First-principles data

the reaction TiCp2* + H* → Ti(Cp)* + CpH* on Al-terminated Al3Ti(110) was studied in harmonic transition-state theory on r²SCAN+rVV10//rev-vdW-DF2 (remark: the same calculation in rev-vdW-DF2 missed its lab check on barriers; a lower path, on which other bonds change too, may exist; the barrier may be far too high, as the path may not begin at the reactant's lowest pose; the path may not begin at the reactant's pose; DFT didn't follow the whole path), where its log10 of the backward rate constant in s⁻¹ (300 °C, per site at unit coverages) equals 2.9. the gas-phase dissociation NiCl2(cod) → NiCl(cod) + Cl (cod: 1,5-cyclooctadiene) was studied in PBE0-D3(BJ)//ωB97X-D3(BJ) (remark: not checked against measurements; the double hybrid and the other functionals disagree), where its bond dissociation energy at 0 K equals 2.69 eV. Within rev-vdW-DF2, Ta(HN(CH3)2)(NH) adsorbed on N-terminated ε-TaN(10-11) (remark: this method missed its lab check) is found to have a formation energy (against Ta(s), CH4(g), NH3(g) and H2(g)) of -0.37 eV. Within ωB97X-D3(BJ), gaseous NHF2⁻ (doublet, in loosely held pieces, anion of: difluoroamine) is found to have a Hirshfeld charge on the N atom of -0.23 e, a Hirshfeld charge on the H atom of 0.04 e, a least positive Hirshfeld charge on one F atom of -0.65 e, a most positive Hirshfeld charge on one F atom of -0.15 e, a Hirshfeld spin population on the N atom of 0.85 and a Hirshfeld spin population on the H atom of 0.03.